DFT results

[r²SCAN] amorphous Si0.89Zr0.11O1.455N0.364 (remark: a learned potential made the glass): ε(0) = 6.22
[r²SCAN+rVV10] amorphous Ge30Te50Se20 (remark: a learned potential made the glass): density = 5.091 g/cm³, elastic modulus = 19.1 GPa, average coordination number Z = 2.61, mean bond distance = 2.584 angstrom, formation energy per atom (E_form) = -0.0121 eV per atom
[r²SCAN] amorphous Ge14Se50Te36 (remark: a learned potential made the glass): ε(0) = 12.2
[r²SCAN with HSE06's shift] amorphous As30Sb8Te42Se20 (remark: a learned potential made the glass): index of refraction at 1550 nm = 3.879
[r²SCAN+rVV10] amorphous 57.1SiO2–25.7B2O3–17.1Al2O3 (mol%) (remark: a learned potential made the glass): density = 2.221 g/cm³, elastic modulus = 57.8 GPa, mean cation coordination number = 3.71, mean bond distance = 1.589 angstrom, formation energy per atom (E_form) = -2.84 eV per atom
[r²SCAN+rVV10] amorphous 20.4Ta2O5–40.8TiO2–11.2Bi2O3–27.6TeO2 (mol%) (remark: a learned potential made the glass): density = 6.426 g/cm³, elastic modulus = 77.1 GPa, mean cation coordination number = 5.30, mean bond distance = 2.030 angstrom, formation energy per atom (E_form) = -2.48 eV per atom
[r²SCAN with HSE06's shift] amorphous 56ZnO–30SiO2–14SnO2 (mol%) (remark: a learned potential made the glass): index of refraction at 633 nm = 1.823
[r²SCAN+rVV10] amorphous 17.6In2O3–35.3SiO2–23.5WO3–23.5ZnO (mol%) (remark: a learned potential made the glass): density = 5.280 g/cm³, elastic modulus = 69.3 GPa, mean cation coordination number = 4.73, mean bond distance = 1.917 angstrom, formation energy per atom (E_form) = -2.26 eV per atom
[r²SCAN+rVV10] amorphous 26.7La2O3–51.9HfO2–21.5Nb2O5 (mol%) (remark: a learned potential made the glass): density = 6.738 g/cm³, elastic modulus = 98.9 GPa, mean cation coordination number = 6.54, mean bond distance = 2.235 angstrom, formation energy per atom (E_form) = -3.50 eV per atom
[r²SCAN+rVV10] amorphous As7S71Se22 (remark: a learned potential made the glass): density = 2.687 g/cm³, elastic modulus = 10.7 GPa, average coordination number Z = 2.07, mean bond distance = 2.166 angstrom, formation energy per atom (E_form) = 0.0753 eV per atom
[r²SCAN with HSE06's shift] amorphous 57.4Al2O3–16.5B2O3–26.1ZrO2 (mol%) (remark: a learned potential made the glass): theoretical Eg (Tauc) = 5.66 eV, index of refraction at 633 nm = 1.758
[HSE] amorphous As27Ge18Te45.6S9.3 (remark: a learned potential made the glass): theoretical E_gap (excl. tail states) = 1.41 eV
[r²SCAN+rVV10] amorphous 91.9SiO2–8.1Al2O3 (mol%) (remark: a learned potential made the glass): density = 2.341 g/cm³, elastic modulus = 73.5 GPa, mean cation coordination number = 4.02, mean bond distance = 1.636 angstrom, formation energy per atom (E_form) = -2.98 eV per atom
[r²SCAN with HSE06's shift] amorphous SiO0.918N0.721 (remark: a learned potential made the glass): theoretical Eg (Tauc) = 5.49 eV, index of refraction at 633 nm = 1.748
[r²SCAN+rVV10] amorphous 78ZnO–22In2O3 (mol%) (remark: a learned potential made the glass): density = 6.134 g/cm³, elastic modulus = 96.3 GPa, mean cation coordination number = 4.62, mean bond distance = 2.054 angstrom, formation energy per atom (E_form) = -1.63 eV per atom
[r²SCAN with HSE06's shift] amorphous 66.7SiO2–29.3B2O3–4K2O (mol%) (remark: a learned potential made the glass): theoretical Eg (Tauc) = 7.80 eV, index of refraction at 633 nm = 1.478
[r²SCAN+D3] amorphous As24Ge11.5S64.5 (remark: a learned potential made the glass): formation energy per atom (ΔEf) = -0.138 eV per atom
[r²SCAN with HSE06's shift] amorphous Ge23As21S30Se26 (remark: a learned potential made the glass): index of refraction at 1550 nm = 2.529
[r²SCAN with HSE06's shift] amorphous Si0.54Al0.46O0.795N0.65 (remark: a learned potential made the glass): theoretical Eg (Tauc) = 5.00 eV, index of refraction at 633 nm = 1.816
[r²SCAN with HSE06's shift] amorphous Sb40Se36Te24 (remark: a learned potential made the glass; this method failed a lab check: Tauc gap, between like materials): theoretical Eg (Tauc) = 1.04 eV
[a learned potential] amorphous 44.4Al2O3–41.3SiO2–14.3Y2O3 (mol%): density = 3.211 g/cm³, atomic number density = 78.87 atoms/nm³, mean cation coordination number = 4.68
[r²SCAN+rVV10] amorphous Si65N27C8 (mass density 2.417 g cm⁻³) (remark: a learned potential made the glass): elastic modulus = 148 GPa, mean bond distance = 2.041 angstrom, formation energy per atom (E_form) = -0.273 eV per atom, scalar pressure = -5.4 GPa
[r²SCAN+rVV10] amorphous B59N41 (mass density 2.335 g cm⁻³) (remark: a learned potential made the glass): elastic modulus = 247 GPa, average coordination number Z = 3.42, mean bond distance = 1.535 angstrom, formation energy per atom (E_form) = -0.687 eV per atom, scalar pressure = 1.1 GPa
[r²SCAN+rVV10] amorphous Hf0.55Sc0.25Al0.2O0.71N0.71 (remark: a learned potential made the glass): density = 7.317 g/cm³, elastic modulus = 149 GPa, mean cation coordination number = 5.31, mean bond distance = 2.084 angstrom, formation energy per atom (E_form) = -2.61 eV per atom